Computed values

PBEsol run on Mg2HgCdS4 in I-42m finished: ρ = 4.29 g/cm3, decomposition energy (negative if stable) = 42 meV/atom
r2SCAN run on Ba₆Pd₂O in C2/c finished: ρ = 4.32 g/cm3, decomposition energy (negative if stable) = 49 meV/atom, cohesive energy Ec = 3.46 eV per atom, DOS(EF) = 0.67 per eV per atom
r2SCAN+rVV10 run on CdC₆O₄N₂H₂ in P2₁/c finished: ρ = 2.88 g/cm3, decomposition energy (negative if stable) = 225 meV/atom, cohesive energy Ec = 5.41 eV per atom
PBEsol run on VCr in Pm-3m finished: ρ = 7.17 g/cm3, decomposition energy (negative if stable) = -4 meV/atom, DOS(EF) = 0.83 per eV per atom
r2SCAN run on Ce₃Os₂Ge₇ in Cmmm finished: ρ = 8.87 g/cm3, decomposition energy (negative if stable) = 13 meV/atom, cohesive energy Ec = 5.19 eV per atom, DOS(EF) = 0.50 per eV per atom
r2SCAN run on Sc₃Ga₅O₁₂ in Cm finished: ρ = 4.89 g/cm3, decomposition energy (negative if stable) = 11 meV/atom, cohesive energy Ec = 5.76 eV per atom
r2SCAN+U run on Zn₂Fe₇O₁₂ in I4₁/amd finished: ρ = 5.21 g/cm3, decomposition energy (negative if stable) = 6 meV/atom
r2SCANh run on Mg₈Zn₇SnSi₁₆As₃₂ in I-4 finished: ρ = 4.14 g/cm3, decomposition energy (negative if stable) = 42 meV/atom
r2SCAN run on YMgAl in P-62m finished: ρ = 3.28 g/cm3, decomposition energy (negative if stable) = -19 meV/atom, cohesive energy Ec = 3.51 eV per atom, DOS(EF) = 0.16 per eV per atom
r2SCAN run on K2MgF4 in I4/mmm finished: ρ = 2.88 g/cm3, decomposition energy (negative if stable) = -2 meV/atom, cohesive energy Ec = 4.39 eV per atom [experiment: density = 2.88 g/cm³ (pycnometry)]
r2SCAN run on La5Sb4Te in Immm finished: ρ = 6.20 g/cm3, decomposition energy (negative if stable) = 3 meV/atom, cohesive energy Ec = 4.84 eV per atom, DOS(EF) = 0.27 per eV per atom
r2SCAN run on Y₂Cu₇ in R-3m finished: ρ = 7.55 g/cm3, decomposition energy (negative if stable) = 25 meV/atom, cohesive energy Ec = 4.13 eV per atom, DOS(EF) = 0.62 per eV per atom